First-principles data

compound  symmetry  functional  bulk modulus [GPa]
Y5Si2O12  C2/m  DFT (PBEsol)  175
CaPbSO6  P312  DFT-LDA  117
HfZr2S4Se2  Cm, No. 8  rVV10  37
Ca3Ag2  P-3m1, No. 164  PET-MAD-S 1.6 (machine-learned potential)  32
IrNi2GaB  P4/mmm  DFT (PBEsol)  218
Pt2Al  Fm-3m  DFT (PBEsol)  191
BaMgAg2Al2  P-3m1, No. 164  DFT (PBEsol)  53
Hf2TaMoC4  I4/mmm, No. 139  PET-OMat-S (machine-learned potential)  274
VNiSi  Imma, No. 74  HSE06 hybrid DFT  232
In4BAs5  R3m  PET-OMat-S (machine-learned potential)  54
Y2Sc2InN5  Immm, No. 71  PET-OMAD-S (machine-learned potential)  173
BeZnTeS  Cm, No. 8  DFT (PBEsol)  67